Crystal  Space group  Case  Functional  VBM depth below vacuum [eV]
(10-1)-oriented Sb3AsTe6 surface  P21/m, No. 11  Te-terminated, with Sb beneath, from the bulk band edges  hybrid DFT (HSE06)  4.93
(110)-oriented ordered CuIn0.5Al0.5Se2 surface  I-4, No. 82  CuInSe2-terminated, with Se beneath, from the bulk band edges  hybrid DFT (HSE06)  5.77